Simulation summary

Compound & Symmetry & System & observed & Functional & Lattice parameter a [Å] & Unit cell dimension c [Å] & Density [g/cc] & Average nearest-neighbour interatomic distance [Å] & Shortest Co–X distance (X in the first shell) [Å] & Longest center-to-vertex distance in the Co coordination polyhedron [Å] \\
\hline
α-cobalt & P6$_{3}$/mmc & -1% uniaxial deformation along [1-100] & unstrained Co (P63/mmc): a = 2.51, c = 4.09 Å; unstrained Co (α, hcp, P63/mmc): density = 8.9 g/cm³ (293 K) & DFT (PBEsol) & 2.442 & 3.973 & 9.471 & 2.438 & 2.438 & 2.468 \\